DFT results

DFT (r2SCAN) run on SnYZn(0001) slab (P6_3/mmc), half a layer of Y termination above Sn finished: direction-averaged surface stress (tensile positive) = -0.6 N/m
DFT (r2SCAN) run on LaNiSi2 (Cmcm), (110) surface, ending in La over Si finished: direction-averaged surface stress (tensile positive) = 1.7 N/m
DFT (r2SCAN) run on Tb2BiO2 (I4/mmm), (103) surface, ending in O over Tb2Bi finished: direction-averaged surface stress (tensile positive) = 1.8 N/m
r²SCAN+rVV10 run on OSeTe(100) slab (P2_1/m), Se termination above O finished: direction-averaged surface stress (tensile positive) = 0.3 N/m
DFT (r2SCAN) run on Mn5Si3-type Si3Zr5(0001) slab, half a layer of Zr termination above Zr3Si3 finished: direction-averaged surface stress (tensile positive) = 1.8 N/m
DFT (r2SCAN) run on face-centered cubic lanthanum(100) slab, La termination above La finished: direction-averaged surface stress (tensile positive) = 0.5 N/m
r²SCAN+rVV10 run on Ba3GaSb3(110) slab (Pnma), Ba termination above Sb, Ba (out of BaSb), Sb (out of BaSb), Ga, Ba, Sb, Ba, Sb, Ba, Sb and Ga finished: direction-averaged surface stress (tensile positive) = 0.4 N/m
DFT (r2SCAN) run on Ag5(PO4)Se (P4/nmm), (001) surface, ending in Se over 4 Ag finished: direction-averaged surface stress (tensile positive) = -0.3 N/m
DFT (r2SCAN) run on NbO12Sc6(0001) slab (R-3), 3 O termination above 3 O and 3 Sc finished: direction-averaged surface stress (tensile positive) = 2.7 N/m
DFT (r2SCAN) run on hcp Sc (P63/mmc), (0001) surface, ending in Sc over Sc finished: direction-averaged surface stress (tensile positive) = 0.7 N/m
DFT (r2SCAN) run on Al12Re(211) slab (Im-3), half a layer of Al termination above Al finished: direction-averaged surface stress (tensile positive) = 1.0 N/m
r²SCAN+U+rVV10 run on rokühnite (FeCl2·2H2O), (010)-oriented surface, 2 H termination above O and FeCl2 finished: direction-averaged surface stress (tensile positive) = 0.1 N/m